| crystal | space group | case | functional | result |
|---|---|---|---|---|
| ordered Ta₀.₂₅Nb₀.₇₅Co₂ | R3m | -1.5% (0001) biaxial strain | CHGNet 0.3.0 (machine-learned potential) | elastic strain energy 4.310 meV atom⁻¹; mean in-plane normal stress in the tension-positive convention -3.651 GPa |
| ordered BeHf₀.₂₅Ti₀.₇₅Si | P2/m | applied [010]–[001] shear of +1.5% | SevenNet-0 (machine-learned potential) | elastic strain energy 0.992 meV atom⁻¹; shear stress component 1.624 GPa |